* MnP-type nickel germanide (100) surface, 8.0 Å film: PW91 N(E) within ~0.2 eV of EF 0.571 states/eV per atom